Simulation summary

r²SCAN with HSE06 band edges gives TaRu/α-Ga2O3(11-20) (remark: this method failed its lab check) a Schottky barrier Φn of 0.72 eV and a Schottky barrier Φp of 3.90 eV. r²SCAN with HSE06 band edges gives TaN/H-terminated diamond(110) (remark: this method failed its lab check) a Schottky barrier Φn of 4.95 eV and a Schottky barrier Φp of 0.35 eV. r²SCAN with HSE06 band edges gives CaSi on 6H-SiC(000-1) (remark: this method failed its lab check) a Schottky barrier Φn of 2.12 eV and a Schottky barrier Φp of 0.79 eV. r²SCAN with HSE06 band edges gives WC on diamond(111) (remark: this method failed its lab check) a Schottky barrier Φn of 4.26 eV and a Schottky barrier Φp of 1.04 eV. r²SCAN with HSE06 band edges gives CaSi on Si(110), with segregated Pt (remark: this method failed its lab check) a Schottky barrier Φn of 0.66 eV and a Schottky barrier Φp of 0.46 eV. r²SCAN with HSE06 band edges gives RuGa/ZnO(10-10) (remark: this method failed its lab check) a Schottky barrier Φn of 0.01 eV and a Schottky barrier Φp of 2.49 eV. r²SCAN with HSE06 band edges gives RhGe/GaP(100) (remark: this method failed a lab check: a barrier's change between two contacts on one III–V crystal; this method failed a lab check: a barrier's change between two nitrides or other such compounds on Si or Ge) a Schottky barrier Φn of 1.35 eV and a Schottky barrier Φp of 0.88 eV. r²SCAN with HSE06 band edges gives NbGe2/ZnO(0001) (remark: this method failed its lab check) a Schottky barrier Φn of -0.80 eV and a Schottky barrier Φp of 3.30 eV. r²SCAN+rVV10 with HSE06 band edges gives a Cr(110) contact to phosphorene monolayer (remark: the sheet didn't stay whole; this method failed a lab check: a barrier's change between two contacts, against spectra) a Schottky barrier Φn of 0.569 eV and a Schottky barrier Φp of 0.948 eV. r²SCAN+rVV10 with HSE06 band edges gives tetragonal YSi2(001) on a hexagonal CdS(10-10) substrate (remark: this method failed a lab check: a barrier's change between two metals on one substrate) a Schottky barrier Φn of 0.71 eV and a Schottky barrier Φp of 1.48 eV. r²SCAN predicts that fluorine interstitial at the TiN(001)/Si(001) interface (1.35×10¹⁴/cm²) (remark: an idealized interface; this method failed its lab check) has a Schottky barrier height for electrons, φBn of 0.57 eV and a Schottky barrier height for holes of 0.21 eV. r²SCAN with HSE06 band edges predicts that Ag3Sb/SiGe(110) (remark: this method failed its lab check) has a Schottky barrier Φn of 0.85 eV and a Schottky barrier Φp of 0.19 eV. r²SCAN with HSE06 band edges gives Er3Si5/AlSb(001) (remark: this method failed a lab check: a barrier's change between two contacts on one III–V crystal; this method failed a lab check: a barrier's change between two nitrides or other such compounds on Si or Ge; 4f levels left out) a Schottky barrier Φn of 0.71 eV and a Schottky barrier Φp of 0.86 eV. r²SCAN+rVV10 with HSE06 band edges gives Ti2C(100) on a Sb2Se3(100) substrate (remark: this method failed a lab check: a barrier's change between two metals on one substrate) a Schottky barrier Φn of 0.65 eV and a Schottky barrier Φp of 0.69 eV. r²SCAN with HSE06 band edges predicts that V3Ir on AlGaN2(0001) (remark: this method failed its lab check) has a Schottky barrier Φn of 0.73 eV and a Schottky barrier Φp of 3.45 eV. r²SCAN+rVV10 with HSE06 band edges predicts that Pt2Si(100) on a BaS(100) substrate (remark: this method failed a lab check: a barrier's change between two metals on one substrate) has a Schottky barrier Φn of 0.87 eV and a Schottky barrier Φp of 2.19 eV.